Computed values

formula & symmetry & case & theory & result \\
\hline
NbZrCN & No. 129 & - & r2SCAN & electrical resistivity at 300 K 35.7 μΩ-cm \\
Sc2Cu3TlS5 & No. 63 & (001) facet & r2SCAN & surface energy 0.43 J/m² \\